First-principles data

Compound  Space group  Case  Functional  Remark  Result  experiment
SmSeF  R-3m  -  SOGGA  -  computed band-gap energy 0.00 eV  -
Sn2SiSSe5  P3m1  -  mTASK  -  electron effective mass 0.58 mₑ  -
Cu3AsSe4  I-42m  -  WC  -  computed band-gap energy 0.00 eV  band gap 0.88 eV (298 K)
Co5AlCu  I4mm  -0.8% biaxial strain in the (001) plane  EV93  -  density of electronic states g(E) within roughly 0.2 eV on either side of the Fermi level 1.030 states/eV per atom; spin polarisation near the Fermi level -66.03 %; maximum spin magnetic moment on a single atom 1.724 μB  -
C18H14O2Se2  P-1  -  AK13  doubtful  directional harmonic mean hole mass ⟨1/mh*⟩⁻¹ 2.501 mₑ  -
IrCu3Al3  R3m  -  PET-MAD-S 1.6 (machine-learned potential)  without LO-TO splitting  maximum zone-center phonon frequency (no LO-TO splitting) 413 cm^-1  -
SrIr3Ga2  P6/mmm  -  RPA@r²SCAN  -  heat of formation -0.50 eV per atom  -
ScPdGa  Pnma  -  LDA (VWN)  -  density of electronic states g(E) within roughly 0.4 eV on either side of the Fermi level 0.554 states/eV per atom  -
ZrTi3SSe7  Cm  -  r²SCAN+rVV10  -  ρ 5.000 g cm⁻³; mean nearest-neighbour (NN) spacing 2.541 Å; lattice parameter a 25.08 Å; lattice parameter b 3.596 Å; c 6.225 Å; β (conventional cell) 104.2 deg  -
yttrium ruthenate pyrochlore  -  -  PBEsol  -  net magnetic moment μ 0.07 μB per atom  -
Tm2PdPtBi2  P-4m2  -  HSE06  doubtful: the average over energy may be far from the value at the Fermi level itself, and can even change the other way  density of electronic states g(E) within roughly 0.2 eV on either side of the Fermi level 0.102 states/eV per atom  -
Ag2ZnSiS4  Pc  +1% uniaxial strain along [001]  B3PW91  -  computed band-gap energy 3.25 eV  unstrained Ag2ZnSiS4 (monoclinic, Pc): band gap 3.28 eV (direct)
Ga5Al2Sb7  I-4m2  +1.2% uniaxial strain along [001]  HSE06  -  atomic volume 29.1 A^3/atom  -
HfVPb3S10  P3m1  -  LDA  -  net magnetic moment μ 0.07 μB per atom  -
Ni4GeSi3  P4mm  -  HSE06  -  density of electronic states g(E) within roughly 0.2 eV on either side of the Fermi level 0.225 states/eV per atom  -
CuSnSb  F-43m  -  PBEsol  -  min. optical phonon freq. at Γ (imag. as negative) 94.01 cm^-1  -
Ga3Sn2  R-3m  -  BLYP  doubtful: it includes the strain energy of another functional's geometry  heat of formation 0.22 eV per atom  -
Ba2MgHgAs4  I-4m2  -  rVV10  doubtful: it includes the strain energy of another functional's geometry  heat of formation -0.66 eV per atom  -
C8H18N2O4  C2/m  at 4.5 GPa  HSE06+D3(BJ)  -  min. optical phonon freq. at Γ (imag. as negative) -110.7 cm^-1  -
Pb8S3O2SeTe2  Pmm2  -  PBEsol  -  heat of formation -0.51 eV per atom  -
Li2MoS4  Fd-3m  -  r2SCAN  -  atomic volume 20.1 A^3/atom  -
Co4N  Pm-3m  -  AM05+SOC  -  net magnetic moment μ 1.23 μB per atom  -
Ti2TaCo  I4/mmm  -  PBEsol  -  heat of formation -0.16 eV per atom  -
HfTiP  P-62m  +1% uniaxial strain along [11-20]  PBEsol  -  atomic volume 15.8 A^3/atom  -
BaCoNi3O8  R-3m  on the lattice of CaCoNi3O8  WC  -  net magnetic moment μ 0.07 μB per atom  -
ScTi2BiO6  I4mm  -  WC  -  net magnetic moment μ 0.17 μB per atom  -
Ti3CoPt2Si3  P3m1  +2% biaxial strain in the (0001) plane, other dimensions held  r2SCAN  -  density of electronic states g(E) within roughly 0.2 eV on either side of the Fermi level 0.558 states/eV per atom; mean in-plane stress σ∥ (positive = tensile) 6.280 GPa  -
Sc3ZrIr2Rh2  P4mm  -  PET-OMAD-S (machine-learned potential)  -  atomic volume 16.5 A^3/atom  -
PbC2O4 (lead(II) oxalate)  C2/c  +1.6% biaxial strain in the (010) plane  sX-LDA  -  computed band-gap energy 4.18 eV  -
Fe2Sn  P-3m1  -  PBEsol  -  elastic stiffness c12 101.2 GPa; elastic stiffness c13 96.89 GPa; elastic stiffness c33 196.2 GPa; elastic stiffness c44 42.98 GPa; maximum spin magnetic moment on a single atom 2.307 μB; ν_VRH 0.388  -
LiMgSc8Au2Zn4  P2/m  -  PET-OMat-S (machine-learned potential)  without LO-TO splitting  maximum zone-center phonon frequency (no LO-TO splitting) 354 cm^-1  -
C32H22CuN8O4S4  P1  at 2 GPa  PBEsol+D3(BJ)  -  computed band-gap energy 0.20 eV  -